DFT results

crystal & space group & theory & remark & heat of formation [eV atom⁻¹] \\
\hline
Ag2 Pb1 S3 Se1 Si1 & P1, No. 1 & r²SCAN+SOC & - & -0.49 \\
SnAu$_{2}$In$_{2}$ & No. 164 & LDA & doubtful: it includes the strain energy of another functional's geometry & -0.15 \\
Al$_{2}$GaY & No. 123 & r2SCAN & - & -0.48 \\
Sb$_{2}$Se & No. 129 & r²SCAN+rVV10 & - & 0.13 \\
Pt$_{2}$NiNb & No. 59 & PBEsol & - & -0.64 \\
PbInIr$_{2}$ & No. 123 & MS2 & doubtful: it includes the strain energy of another functional's geometry & 0.25 \\
ordered Mg$_{0.75}$Zn$_{0.25}$ZrBi & No. 107 & PET-OMat-S (machine-learned potential) & - & -0.30 \\
Cd$_{7}$Se$_{6}$Te & No. 160 & PBEsol & - & -0.53 \\